Crystal  Symmetry  Case  Method  Remark  Electron effective mass [m_e]
PbMgSeTe  R3m, no. 160  -  PBEsol  -  0.22
delafossite CuInO2  R-3m  -  PBEsol  -  0.51
alpha-hexaboron monoxide  -  -  r²SCAN+rVV10  -  0.33
BaCd2P2  P-3m1, no. 164  +1% biaxial strain in the (11-20) plane  PW91  doubtful  0.09
W2Mo2S5Se3  -  free-standing 2D crystal, +2.4% uniaxial strain in its plane, at right angles to a shortest lattice vector  MS2  -  0.38
ordered MoS0.25Se1.75  P3m1, no. 156  -1% biaxial strain in the (0001) plane  LDA  -  0.55
iron trigallide  P42/mnm, no. 136  -1% biaxial strain in the (001) plane  r2SCAN  doubtful  0.88
h-BN  P63/mmc  -  PBE  -  0.53
GaSc2In2N5  R3m, no. 160  -  revPBE  -  0.19
YAlN2  C2, no. 5  -  PBEsol  -  0.66
HfSn2GeO8  Cm, no. 8  -  vdW-DF2  -  0.26
RbLiTa2O6  Fm-3m, no. 225  -  PBEsol  -  0.39
ordered WSe1.75Te0.25  Cm, no. 8  +1.6% uniaxial strain along [010]  PBE+D3(BJ)  doubtful  0.49
BaSeS  Cc, no. 9  -  PBE+D3(BJ)  -  0.28
ordered Ga0.5Al1.5O3  Cm, no. 8  +1.5% biaxial strain in the (001) plane  PBEsol  -  0.34
K6TaNbSe8  R3, no. 146  -  r2SCAN  -  1.17
Mo4SeTe7  P3m1  +1% uniaxial strain along [1-100]  LDA  doubtful: the gap is so narrow that the bands may be inverted  0.78
HfZrSi2O8  C222, no. 21  -  r2SCAN  doubtful  1.24
Mg4TiSiO8  P3m1  -  revPBE  doubtful  8.24
ScTlMo2O8  P-3m1, no. 164  +2.4% uniaxial strain along [0001], other dimensions held  LDA  doubtful  1.30
Hf2SnGeO8  Cmmm, no. 65  -1.5% biaxial strain in the (010) plane  PBEsol  -  0.36
GaAlAsSb  R3m, no. 160  -  r2SCAN  -  0.10
GeBi2Sb2Te7  P-3m1, no. 164  -1.2% biaxial strain in the (0001) plane  rev-vdW-DF2  doubtful  0.11
Ba2LaTaO6  R-3  +1.5% biaxial strain in the (0001) plane  PBE  -  0.80